First-principles data

Within r2SCAN+U+rVV10, lead titanium oxide (R-3) is found to have an exfoliation energy of 17.2 meV/Å².

tungsten sulfoselenide (Pc) was studied in vdW-DF3-opt2, where its exfoliation energy equals 22.4 meV/Å².

copper disulfide (P-421m) was studied in r2SCAN+rVV10, where its exfoliation energy equals 25.2 meV/Å² and its exfoliation energy without the dispersion term equals 8.4 meV/Å².

Zr6Te5 (Amm2) was studied in r2SCAN+rVV10, where its exfoliation energy equals 29.2 meV/Å² and its exfoliation energy without the dispersion term equals 7.3 meV/Å².

WMoS4 (Pm) was studied in vdW-DF3-opt2, where its exfoliation energy equals 23.8 meV/Å².

Within r2SCAN+U+rVV10, vanadia (Pnma) is found to have an exfoliation energy of 15.4 meV/Å² and an exfoliation energy without the dispersion term of 2.8 meV/Å².

Within r2SCAN+D4, Hf2Te11 (C2/m) is found to have an exfoliation energy of 12.4 meV/Å².

TiNb4Se10 (Pm) was studied in r2SCAN+rVV10, where its exfoliation energy equals 12.9 meV/Å².